DFT results

DFT (r2SCAN) gives Y2Sc4Al3N3 [C2/c] an intraband plasma frequency of 1.43 eV, a root-mean-square Fermi velocity of 2.63 ×10⁵ m/s, a ρ_0λ product of 67.7 ×10⁻¹⁶ Ω m², a ħω_p,min of 0.92 eV, an ω_p,max of 1.63 eV and an electrical resistivity times electron mean free path (ρ·λ) for transport along the best axis of 52.8 ×10⁻¹⁶ Ω m².
r²SCAN+rVV10 gives 2H-WSe2 [P63/mmc] a CBM effective mass of 0.52 mₑ.